Simulation summary

With rev-vdW-DF2, we obtain for a 6L MoS$_2$ stack with AbA BcB CaC BcB AbA BcB stacking (stacking listed bottom to top, anions in uppercase) (remark: not checked against measurements) a separation of the closest atomic planes of layers 1 and 2 (numbered bottom to top) of 3.015 Å, a separation of the closest atomic planes of layers 2 and 3 (numbered bottom to top) of 3.014 Å, a separation of the closest atomic planes of layers 3 and 4 (numbered bottom to top) of 3.014 Å, a separation of the closest atomic planes of layers 4 and 5 (numbered bottom to top) of 3.015 Å and a separation of the closest atomic planes of layers 5 and 6 (numbered bottom to top) of 3.017 Å.